Simulation summary

crystal; space group; case; functional; remark; result; experiment
Ti4Cu5Ni; P4/mmm, #123; -; PBEsol; -; net moment 0.3 μB per atom; -
HgZn3S2Se2; P3m1; -; PBEsol; -; mean electron mass 0.08 electron masses; -
GeS; -; freestanding sheet; PBE; -; "lattice constant a 3.658 Å; lattice constant b 4.449 Å; mean distance to the nearest neighbour 2.423 Å; height between the outermost atoms 2.561 Å; shortest distance from S to its first shell of neighbours 2.423 Å; longest distance from S to its first shell of neighbours 2.470 Å"; -
ZrTiMo2Si4; Pmm2, #25; uniaxial [001] strain of +2%, laterally clamped; PBEsol; -; density of states within about 0.2 eV of the Fermi level 0.624 states/eV per atom; -
Fe2S3; R-3c, #167; ε_biax = +1.6% in the (0001) plane, all other strains zero; CHGNet 0.3.0 (machine-learned potential); -; "energy relative to the unstrained cell 6.860 meV/atom; mean in-plane stress, positive in tension 4.238 GPa"; -
W3Re; R-3m, #166; -; PBEsol; -; volume 15 Å³ per atom; -
K2Li2AsBr; R3m, #160; at p = 0.5 GPa; PBEsol; -; computed smallest direct gap 0.325 eV; -
ordered AlP0.5As0.5; P-4m2, #115; -; GW (G₀W₀@PBEsol); -; computed band gap 2.0 eV; -
CuInO2; P3m1, #156; lattice fixed to that of CuGaO2; RPBE; -; "density of states within about 0.2 eV of the Fermi level 0.435 states/eV per atom; mean Fermi velocity 2.132 10⁵ m/s"; -
Mo2S3Se; P3m1; +3% biaxial strain in the (0001) plane, other dimensions held; LAK; -; mean electron mass 0.59 electron masses; -
Ru4IrCu3Al6; Amm2, #38; -; PBEsol; -; density of states within about 0.4 eV of the Fermi level 0.499 states/eV per atom; -
Pb3CdSeTe3; Pmmm, #47; -1.2% uniaxial strain parallel to [010]; GFN1-xTB (tight binding); -; lowest optical phonon at the zone centre (negative if imaginary) -44.49 cm⁻¹; -
trigonal Ge2Sb2Te5; -; +0.5% uniaxial strain parallel to [1-100]; rev-vdW-DF2; -; computed band gap 0.2 eV; unstrained Ge2Sb2Te5 (hexagonal, P-3m1): optical gap = 0.5 eV
SbGaP2; P3m1, #156; -; vdW-DF-cx; doubtful: it includes the strain energy of another functional's geometry; energy of formation 0.1 eV per atom; -
MnCoB8; P2/m; +1.5% biaxial strain in the (001) plane; SevenNet-l3i5 (machine-learned potential); -; "energy relative to the unstrained cell 4.451 meV/atom; mean in-plane stress, positive in tension 6.467 GPa"; -
SnSb2Te4; -; freestanding sheet; HSE06; doubtful: the step to a band edge, which was taken from another method's bands, may not hold here; ionization potential 4.9 eV; -